{"formula": "the reaction 2 Ni(EtCp)2(g) + 3/2 [AlCl3]2(g) + 5/2 H2(g) → Ni2Al3(s) + 4 cyclo[C(CHCH3)CHCHCHCH](g) + 9 HCl(g)", "xc": "RPBE//rev-vdW-DF2", "remark": "this method missed its lab check, putting depositions too far uphill", "ΔE_elec of reaction [eV]": 9.18, "reaction free energy at 200 °C with each gas at 1 bar [eV]": 3.67, "reaction free energy at 300 °C with each gas at 1 bar [eV]": 2.65, "reaction free energy at 400 °C with each gas at 1 bar [eV]": 1.64}
{"formula": "reaction 3 Pt(s) + Al(CH3)3(g) → Pt3Al(s) + 3/4 C(s) + 9/4 CH4(g)", "xc": "optB88-vdW//rev-vdW-DF2", "remark": "this method missed its lab check, putting depositions too far uphill", "ΔE_elec of reaction [eV]": -3.91, "reaction free energy at 200 °C with each gas at 1 bar [eV]": -4.24, "reaction free energy at 300 °C with each gas at 1 bar [eV]": -4.31, "reaction free energy at 400 °C with each gas at 1 bar [eV]": -4.37}
{"formula": "reaction WCl5(g) + 5/2 H2(g) → W(s) + 5 HCl(g)", "xc": "r2SCAN+rVV10//rev-vdW-DF2", "remark": "this method missed its lab check, putting depositions too far uphill", "ΔE_elec of reaction [eV]": 0.76, "reaction free energy at 200 °C with each gas at 1 bar [eV]": -0.25, "reaction free energy at 300 °C with each gas at 1 bar [eV]": -0.45, "reaction free energy at 400 °C with each gas at 1 bar [eV]": -0.66}
{"formula": "reaction CoH(PF3)4(g) + 2 SiH3CH3(g) → CoSi2(s) + 4 PF3(g) + 5/2 H2(g) + 2 CH4(g)", "xc": "r2SCAN+rVV10//rev-vdW-DF2", "remark": "this method missed its lab check, putting depositions too far uphill", "ΔE_elec of reaction [eV]": 0.70, "reaction free energy at 200 °C with each gas at 1 bar [eV]": -3.04, "reaction free energy at 300 °C with each gas at 1 bar [eV]": -3.77, "reaction free energy at 400 °C with each gas at 1 bar [eV]": -4.48}
{"formula": "reaction Ir(CH2CHCH2)3(g) → Ir(s) + 2 CH2CCH2(g) + 3/2 C2H2(g) + 2 H2(g)", "xc": "optB88-vdW//rev-vdW-DF2", "remark": "this method missed its lab check, putting depositions too far uphill", "ΔE_elec of reaction [eV]": 5.25, "reaction free energy at 200 °C with each gas at 1 bar [eV]": 1.24, "reaction free energy at 300 °C with each gas at 1 bar [eV]": 0.54, "reaction free energy at 400 °C with each gas at 1 bar [eV]": -0.15}
{"formula": "reaction Ni(iPr-dad)2(g) → Ni(s) + 2 CH3CHCH2(g) + 2 CH3CN(g) + 2 C2H4(g) + 2 HCN(g) + 2 H2(g)", "case": "iPr-dad: 1,4-diisopropyl-1,4-diazabutadiene", "xc": "RPBE//rev-vdW-DF2", "remark": "this method missed its lab check, putting depositions too far uphill", "ΔE_elec of reaction [eV]": 4.81, "reaction free energy at 200 °C with each gas at 1 bar [eV]": -3.39, "reaction free energy at 300 °C with each gas at 1 bar [eV]": -4.87, "reaction free energy at 400 °C with each gas at 1 bar [eV]": -6.35}
{"formula": "reaction of TiF4(g) with 4/3 NH3(g) to give TiN(s), 1/6 N2(g) and 4 HF(g)", "xc": "rev-vdW-DF2", "remark": "this method missed its lab check, putting depositions too far uphill", "ΔE_elec of reaction [eV]": 3.01, "reaction free energy at 200 °C with each gas at 1 bar [eV]": 1.85, "reaction free energy at 300 °C with each gas at 1 bar [eV]": 1.64, "reaction free energy at 400 °C with each gas at 1 bar [eV]": 1.43}
{"formula": "reaction MoCp2Cl2(g) + 6 HCHO(g) → Mo(s) + 5 C2H2(g) + 6 CO(g) + 5 H2(g) + 2 HCl(g)", "xc": "RPBE//rev-vdW-DF2", "remark": "this method missed its lab check, putting depositions too far uphill", "ΔE_elec of reaction [eV]": 12.22, "reaction free energy at 200 °C with each gas at 1 bar [eV]": 3.00, "reaction free energy at 300 °C with each gas at 1 bar [eV]": 1.39, "reaction free energy at 400 °C with each gas at 1 bar [eV]": -0.23}
{"formula": "reaction Co(iPr-amd)2(g) → Co(s) + 3/2 HiPr-amd(g) + 1/2 CH3CH(CH3)NCCH2(g) + 1/2 CH3CN(g) + 1/4 C2H4(g)", "case": "HiPr-amd: N,N'-diisopropylacetamidine, iPr-amd: N,N'-diisopropylacetamidinate", "xc": "rev-vdW-DF2", "remark": "this method missed its lab check, putting depositions too far uphill", "ΔE_elec of reaction [eV]": 0.15, "reaction free energy at 200 °C with each gas at 1 bar [eV]": -1.55, "reaction free energy at 300 °C with each gas at 1 bar [eV]": -1.88, "reaction free energy at 400 °C with each gas at 1 bar [eV]": -2.21}
{"formula": "5 Mo(CO)6 + 3 SiHCl3 + 3 H2 → Mo5Si3 + 30 CO + 9 HCl (Mo5Si3 solid, all other species gaseous)", "xc": "r2SCAN+rVV10//rev-vdW-DF2", "remark": "this method missed its lab check, putting depositions too far uphill", "ΔE_elec of reaction [eV]": 30.08, "reaction free energy at 200 °C with each gas at 1 bar [eV]": 9.31, "reaction free energy at 300 °C with each gas at 1 bar [eV]": 5.34, "reaction free energy at 400 °C with each gas at 1 bar [eV]": 1.42}
{"formula": "the reaction 3 HfSi(s) + Si3H8(g) → 3 HfSi2(s) + 4 H2(g)", "xc": "RPBE//rev-vdW-DF2", "remark": "not checked against measurements", "ΔE_elec of reaction [eV]": -0.26, "reaction free energy at 200 °C with each gas at 1 bar [eV]": -1.74, "reaction free energy at 300 °C with each gas at 1 bar [eV]": -2.00, "reaction free energy at 400 °C with each gas at 1 bar [eV]": -2.28}
{"formula": "reaction 1/2 [ScBr3]2(g) + 7/2 Si2Cl6(g) → ScSi(s) + 3 SiBrCl3(g) + 3 SiCl4(g)", "xc": "optB88-vdW//rev-vdW-DF2", "remark": "this method missed its lab check, putting depositions too far uphill", "ΔE_elec of reaction [eV]": 1.55, "reaction free energy at 200 °C with each gas at 1 bar [eV]": 0.38, "reaction free energy at 300 °C with each gas at 1 bar [eV]": 0.17, "reaction free energy at 400 °C with each gas at 1 bar [eV]": -0.03}